Computed values

isolated silicon atom on freestanding graphene with a one-ring, six-atom nanopore whose 6 rim carbons are replaced by oxygen / RPBE-D3(0) on r2SCAN+rVV10 geometries (remark: barely checked against measurements) / energy released on binding the free atom at its most stable site 2.49 eV
h-boron nitride (P6_3/mmc, No. 194), beryllium substituting for boron paired with nitrogen on the boron site, at the measured lattice, charge 0, spin 1/2, about Cs symmetry, nucleus: B with 3 N at 1.43 to 1.48 Å, 2.47 Å from the atom with the most spin / r2SCAN on HSE06 geometries / boron-11 quadrupole coupling constant (QCC) 3.46 MHz / spin-up minus spin-down electron count in the atom's Voronoi cell 0.011 electrons